Compound; Symmetry; Case; Method; Remark; Result
Sc4AsSe3; I4/mmm, no. 139; -; DFT-PBEsol; -; average volume per atom 19.7 Å³ per atom
Cd3SSe2; P6_3mc, no. 186; neutral Cd_{i} defect, 48 atoms per supercell, pure elements as reference; optB88-vdW; doubtful: it includes the strain energy of another functional's geometry; energy of formation 1.75 eV
CuAlSeTe; Cc; (010) surface, 4.1 Å film; WC; doubtful: it includes the strain energy of another functional's geometry; surface energy per unit area 0.42 J m-2
PdCu4; I4/m, no. 87; -; PET-OMAD-S (machine-learned potential); -; "G_Hill 47.80 GPa; VRH Young's modulus 130.4 GPa; elastic tensor component C11 212.4 GPa; elastic tensor component C12 123.4 GPa; elastic tensor component C13 143.9 GPa; elastic tensor component C33 188.2 GPa"
SrMgCu10; Pmmm, no. 47; -; DFT-r2SCAN; -; density of states within about 0.4 eV of the Fermi energy 0.336 states/eV per atom
RuFeAl2(110) surface; Fm-3m, no. 225; 6.2-Å-thick slab; DFT-r2SCAN; -; "density of states within about 0.2 eV of the Fermi energy 0.472 states/eV per atom; near-EF spin polarization -29.63 %; maximum atom-resolved spin moment 2.698 μ_B"
Ti2In5; -; (100) film, about 10 Å thick, with Zn for the outermost In; DFT-HSE06; doubtful; work function Φ 3.81 eV
Zr5GaSn3; P6_3/mcm, no. 193; Hf_{Zr} defect (8-fold site), 1/20 substitution; HSEsol; -; density of states within about 0.4 eV of the Fermi energy 0.487 states/eV per atom
LiZn2GaS4; I-42m, no. 121; Cd_{Zn} defect, 1/8 substitution; r²SCAN+rVV10+SOC; -; "calculated largest energy gap near the Fermi level 3.013 eV; calculated energy gap between occupied and unoccupied states 3.013 eV"
Cs2SrF4; I4/mmm, no. 139; K_{Cs} defect, 1/10 substitution; MN12-SX; -; "calculated largest energy gap near the Fermi level 6.936 eV; calculated energy gap between occupied and unoccupied states 6.936 eV"
ZrB2; P-3m1, no. 164; Y_{Zr} defect, 1/18 substitution; OFR2; doubtful: it includes the strain energy of another functional's geometry; substitutional energy 1.08 eV
ZrTeS4; C2/m, no. 12; -; PET-MAD-S 1.6+D3(BJ) (machine-learned potential); -; formation energy from the elements -0.96 eV per atom
Pb3Sn2S2Te3(010) surface; Cm, no. 8; 4.4-Å-thick slab; PET-OMAD-S (machine-learned potential); -; surface energy per unit area 0.24 J m-2
YNi4Sn6; I-42m, no. 121; -; PET-OMat-S (machine-learned potential); -; "elastic tensor component C44 26.85 GPa; Poisson's ratio (Hill) 0.325; longitudinal acoustic velocity (polycrystalline average) 4.001 km/s; speed of sound (shear waves, polycrystal) 2.037 km/s; elastic-constant Debye temperature TD 250.9 K"
AgAsO3; C2/m, no. 12; -; MACE-MPA-0 (machine-learned potential); -; B0 103 GPa
ScZrRuCo; F-43m, no. 216; -; r²SCAN+rVV10; -; average volume per atom 16.0 Å³ per atom